HISS predicts that a substitutional nitrogen impurity (N_O) in amorphous In-Ga-Zn-O of composition In:Ga:Zn = 3:1:1 (at an O site originally bonded to In at 2.06 Å, In at 2.06 Å, In at 2.17 Å, Fermi level at the conduction band minimum, against ½N2 and ½O2) (remark: a learned potential made the glass; not checked against measurements, and a related check on crystals missed; a single hole may be bound too weakly; one site in one model) has a formation energy at charge 0 of 4.31 eV. optB88-vdW//rev-vdW-DF2 gives PH2 adsorbed on Pt(111) (remark: the same calculation in rev-vdW-DF2 missed its lab check) an E$_{form}$ using PH$_{3}$ gas and H$_{2}$ gas as references of -1.99 eV. RPBE//rev-vdW-DF2 gives Al(CH$_{3}$)$_{2}$ adsorbed on the Cl-precovered (7.5 nm⁻²), Al/Ni-terminated NiAl(110) surface (0.94 nm² cell) (remark: the same calculation in rev-vdW-DF2 missed its lab check on clean surfaces; the layer rearranges into a higher form than its reference, and a lower one may exist) a formation energy w.r.t. Al(s) + CH$_{4}$(g) + H$_{2}$(g) of 1.37 eV and a change in adsorption energy relative to the clean surface (positive = weaker binding) of 0.55 eV. optB88-vdW//rev-vdW-DF2 predicts that CFO adsorbed on Rh(211) (remark: the same calculation in rev-vdW-DF2 missed its lab check) has a formation energy with H$_{2}$O(g), CH$_{4}$(g), HF(g) and H$_{2}$(g) as reference species of 1.22 eV. rev-vdW-DF2 gives c-CH$_{2}$CH$_{2}$CH$_{2}$CHCHCH/Mo(110) (remark: this method missed its lab check) an E$_{form}$ using CH$_{4}$ gas and H$_{2}$ gas as references of 3.64 eV. r²SCAN+rVV10//rev-vdW-DF2 gives TaNCl$_{2}$* on the N-terminated ε-TaN(10-11) surface (remark: the same calculation in rev-vdW-DF2 missed its lab check; some starts fell apart, so it may be short-lived) a reaction energy to form it from solid tantalum and gaseous HCl, NH$_{3}$ and H$_{2}$ of -5.77 eV. HSE06 (relaxed in HSE06) predicts that amorphous InGaZnO$_{4}$ (quenching rate = 3 K/ps) with one O atom replaced by F (at an O site originally bonded to Ga at 1.82 Å, Zn at 1.91 Å, In at 2.07 Å, Fermi level at the conduction band minimum, against ½F2 and ½O2) (remark: a learned potential made the glass; not checked against measurements; one site in one model; the ion has left its site, so it's more like an interstitial near a neutral vacancy; includes a lasting rearrangement of the glass) has a formation energy at charge -1 of 0.73 eV. RPBE//rev-vdW-DF2 gives CH3C(CH)C(CH3)CHO adsorbed on Ru(10-15) (remark: the same calculation in rev-vdW-DF2 missed its lab check) a formation energy taking CH$_{4}$(g), H$_{2}$O(g) and H$_{2}$(g) as reference states of 6.67 eV. RPBE//rev-vdW-DF2 gives CH$_{3}$CCH$_{3}$ adsorbed on the N/Ti-terminated TiN(100) surface (remark: the same calculation in rev-vdW-DF2 missed its lab check) an E$_{form}$ using CH$_{4}$ gas and H$_{2}$ gas as references of 4.22 eV. rev-vdW-DF2 gives OSiO on Al-terminated Al$_{3}$Ta(110) (remark: this method missed its lab check) a formation energy taking H$_{2}$O(g), SiH$_{4}$(g) and H$_{2}$(g) as reference states of -3.07 eV. rev-vdW-DF2 predicts that c-CCHCHCCHCH/W(110) (remark: this method missed its lab check) has an E$_{form}$ using CH$_{4}$ gas and H$_{2}$ gas as references of 5.14 eV. r²SCAN+rVV10//rev-vdW-DF2 predicts that NH adsorbed on the Al/Ir-terminated IrAl(110) surface (remark: the same calculation in rev-vdW-DF2 missed its lab check) has an E$_{form}$ using NH$_{3}$ gas and H$_{2}$ gas as references of -0.13 eV. RPBE//rev-vdW-DF2 gives CH$_{3}$N on Si-terminated NiSi$_{2}$(111) (remark: the same calculation in rev-vdW-DF2 missed its lab check) a formation energy taking CH$_{4}$(g), NH$_{3}$(g) and H$_{2}$(g) as reference states of 2.02 eV. optB88-vdW//rev-vdW-DF2 predicts that Al(C$_{2}$H$_{5}$)$_{3}$I(ads) on Al-terminated CuAl$_{2}$(001), θ phase (remark: the same calculation in rev-vdW-DF2 missed its lab check) has a reaction energy to form it from solid aluminum and gaseous CH$_{4}$, HI and H$_{2}$ of 1.21 eV. HSE06 (relaxed in HSE06) predicts that a substitutional fluorine impurity (F_O) in amorphous In-Ga-Zn-O of composition In:Ga:Zn = 2:1:1 (at an O site originally bonded to In at 2.10 Å, In at 2.17 Å, In at 2.19 Å, In at 2.38 Å, Fermi level at the conduction band minimum, against ½F2 and ½O2) (remark: a learned potential made the glass; not checked against measurements; one site in one model) has a formation energy at charge +1 of -0.63 eV. rev-vdW-DF2 gives CHC(O)CFO adsorbed on the Cu(111) surface (remark: this method missed its lab check) a formation energy with CH$_{4}$(g), H$_{2}$O(g), HF(g) and H$_{2}$(g) as reference species of 5.66 eV. r²SCAN+rVV10//rev-vdW-DF2 gives adsorbed atomic H on Si-terminated tetragonal-phase MoSi$_{2}$(112) precovered with 16.9 × 10¹⁴ Si atoms/cm² (1.24 nm² cell) (remark: the same calculation in rev-vdW-DF2 missed its lab check on clean surfaces; the surface itself rearranges; the layer rearranges into a lower form than its reference; the layer has a lower arrangement that the search missed) a ΔE$_{f}$ (vs. H$_{2}$(g)) of -0.82 eV and a change in adsorption energy relative to the clean surface (positive = weaker binding) of -0.20 eV. RPBE//rev-vdW-DF2 predicts that SiH2OC(CH3)(CHC(CH3)(O)) adsorbed on Ir(111) (remark: the same calculation in rev-vdW-DF2 missed its lab check; a pose with a barely broken bond is lower; some starts fell apart, so it may be short-lived) has a formation energy with CH$_{4}$(g), H$_{2}$O(g), SiH$_{4}$(g) and H$_{2}$(g) as reference species of 5.43 eV. RPBE//rev-vdW-DF2 predicts that AlHF adsorbed on the Al/Rh-terminated RhAl(110) surface (remark: the same calculation in rev-vdW-DF2 missed its lab check; a bond is so stretched that an adsorbate may be little more than its pieces) has a formation energy relative to Al(s) and HF(g) of -2.78 eV. optB88-vdW//rev-vdW-DF2 gives Ti(CH3NCH2)(N(CH3)2)Cl2 adsorbed on Si-terminated C54-TiSi2(111) (remark: the same calculation in rev-vdW-DF2 missed its lab check) a reaction energy of formation from solid titanium and the gases CH$_{4}$, NH$_{3}$, HCl and H$_{2}$ of -1.25 eV. optB88-vdW//rev-vdW-DF2 gives Pt(CH$_{2}$)(CH$_{3}$)/PtSi(011), Si-terminated, axes b < a < c (remark: the same calculation in rev-vdW-DF2 missed its lab check) a formation energy w.r.t. Pt(s) + CH$_{4}$(g) + H$_{2}$(g) of 1.34 eV.